Calculated properties

1. Gd₃Sc₅O₁₂ (#230): r²SCAN bulk modulus 145 GPa
2. Sm₂(CN₂)₃ (#12): r²SCAN cell volume per atom 13.6 Å³/atom